Simulation summary

Formula & System & Theory & Remark & Atoms-in-molecules (AIM) charge on O in the ground state [e] & q$_{Bader}$(O) with the core hole (hole charge included) [e] \\
\hline
hydroxylated monoclinic HfO2(001), with 7.6 bridging OH per nm² & surface O atom (bonded to 2 Hf, and to Hf of the adsorbate; 0.1 Å below the adsorbate-free surface's top heavy atom; O-Hf 2.15 to 2.21 Å, O-adsorbate Hf 2.00 Å) beside the adsorbed product of the step O-H* + (O)2Hf(NEtMe)2* → (O)3Hf(NEtMe)* + HNEtMe (earlier: Hf(NEtMe)4 binds at O-H and loses NEtMe as HNEtMe, then the grafted group loses NEtMe as HNEtMe to another O-H), coverage 0.95 per nm² & r2SCAN on r2SCAN+rVV10 geometries & the product may have lower forms & -1.31 & -0.79 \\
ZnO(0001) (wurtzite, hydroxylated, 5.6 bridging OH/nm²) & surface O atom (bonded to 2 H and Zn; donating an H bond to O; 0.6 Å above the adsorbate-free surface's top heavy atom) beside intact adsorbed CO, coverage 0.92 per nm² & r2SCAN on r2SCAN+rVV10 geometries & the slab has an unscreened polarization field; a bond of the surface opens & -1.31 & -0.82 \\